Simulation summary

[r²SCAN] KMn4As3 (P4/mmm), (001) surface: ionization potential (IP) = 2.03 eV
[r2SCAN+rVV10] Mn11As4Te5 (Cmme), (001) surface: ionization potential (IP) = 5.08 eV
[r²SCAN] Ag1 Al1 I4 (I-4, No. 82), (1 0 0) surface plane: ionization potential (IP) = 6.63 eV
[r2SCAN+rVV10] Na5Cd4ReO10 (C2/m), (151) surface: ionization potential (IP) = 4.69 eV
[r²SCAN] Li1 N3 Si2 (Pbcn, No. 60), (1 1 0) surface plane: ionization potential (IP) = 5.48 eV
[r²SCAN] As1 Ca1 Na1 (F-43m, No. 216), (1 1 0) surface plane: ionization potential (IP) = 3.66 eV
[r²SCAN] Ge2 S6 V3 (R-3, No. 148), (10-11) surface plane: ionization potential (IP) = 4.91 eV
[r2SCAN+rVV10] In12 P10 S3 (Cc, No. 9), (0 1 0) surface plane: ionization potential (IP) = 6.04 eV